According to DFT (r2SCAN), a Si dangling bond (backed by two Si and one O) near the interface of HfO2 on Si(001) (0.4 Å into the Si from interface 1, the upper (001) face of Si against HfO2, total charge 0, reaction: Si-F + H2O → Si-OH + HF) (remark: one path at one site in one model; an end point may not be fully relaxed; more than one step, with one saddle converged; only H's modes are counted; not checked against measurements) has a ZPE(TS) − ZPE(initial state), H isotope of -0.075 eV, a ZPE(TS) − ZPE(initial state), D isotope of -0.053 eV, a zero-point vibrational energy correction to the reverse activation barrier, ordinary hydrogen (¹H) of -0.028 eV, a ΔZPE of the reverse barrier with deuterium of -0.020 eV, a zero-point energy contribution to ΔE of reaction, with hydrogen of -0.047 eV and a ZPE correction to ΔE_rxn with D in place of H of -0.033 eV.
According to DFT (r2SCAN), a regular near-interface Si-N bond for nitrided SiO₂ on polar-face 4H-SiC (1.6 Å into the amorphous SiO2 from interface 1, the Si face, (0001), of 4H-SiC against nitrided SiO2, total charge 0, reaction: Si-N + H2O → Si-OH + H-N) (remark: one path at one site in one model; may include a change elsewhere in the stack; only H's modes are counted; not checked against measurements) has a ZPE(TS) − ZPE(initial state), H isotope of -0.133 eV, a ZPE(TS) − ZPE(initial state), D isotope of -0.094 eV, a zero-point vibrational energy correction to the reverse activation barrier, ordinary hydrogen (¹H) of -0.123 eV, a ΔZPE of the reverse barrier with deuterium of -0.087 eV, a zero-point energy contribution to ΔE of reaction, with hydrogen of -0.010 eV and a ZPE correction to ΔE_rxn with D in place of H of -0.007 eV.
According to DFT (r2SCAN), an O vacancy near the interface of Al2O3 on As-terminated GaAs(001) (1.8 Å into the amorphous Al2O3 from interface 1, the upper As-terminated (001) face of GaAs against Al2O3, total charge 0, reaction: the O vacancy + H2 → 2 H on its cations) (remark: one path at one site in one model; only H's modes are counted; not checked against measurements) has a ZPE(TS) − ZPE(initial state), H isotope of -0.021 eV, a ZPE(TS) − ZPE(initial state), D isotope of -0.015 eV, a zero-point vibrational energy correction to the reverse activation barrier, ordinary hydrogen (¹H) of -0.078 eV, a ΔZPE of the reverse barrier with deuterium of -0.055 eV, a zero-point energy contribution to ΔE of reaction, with hydrogen of 0.057 eV and a ZPE correction to ΔE_rxn with D in place of H of 0.040 eV.
At the DFT (r2SCAN) level, a normal Si–O bond close to the interface of HfO₂/SiO₂ on Si(110) (1.0 Å into the amorphous SiO2 from interface 1, the upper (110) face of Si against SiO2, total charge 0, reaction: among the atoms of Si-O + HF, a step that breaks O-H and F-H and forms O-H, Si-F, O-Hf and Si-F) (remark: one path at one site in one model; a more direct path may be much lower; only H's modes are counted, with one too many at the saddle; not checked against measurements) shows a ZPE(TS) − ZPE(initial state), H isotope of -0.051 eV, a ZPE(TS) − ZPE(initial state), D isotope of -0.036 eV, a zero-point vibrational energy correction to the reverse activation barrier, ordinary hydrogen (¹H) of -0.118 eV, a ΔZPE of the reverse barrier with deuterium of -0.084 eV, a zero-point energy contribution to ΔE of reaction, with hydrogen of 0.067 eV and a ZPE correction to ΔE_rxn with D in place of H of 0.048 eV.
According to DFT (r2SCAN), a Ge dangling bond (backed by two Si and one Ge) near the interface of SiO2 on relaxed Si0.5Ge0.5(001) (0.9 Å into the Si0.5Ge0.5 from interface 1, total charge 0, reaction: Ge-H → H in one of that atom's back bonds) (remark: one path at one site in one model; the products have a lower arrangement; only H's modes are counted, with one too many at the saddle; the same calculation in HSE06 missed its lab check) has a ZPE(TS) − ZPE(initial state), H isotope of -0.031 eV, a ZPE(TS) − ZPE(initial state), D isotope of -0.022 eV, a zero-point vibrational energy correction to the reverse activation barrier, ordinary hydrogen (¹H) of 0.010 eV, a ΔZPE of the reverse barrier with deuterium of 0.007 eV, a zero-point energy contribution to ΔE of reaction, with hydrogen of -0.042 eV and a ZPE correction to ΔE_rxn with D in place of H of -0.029 eV.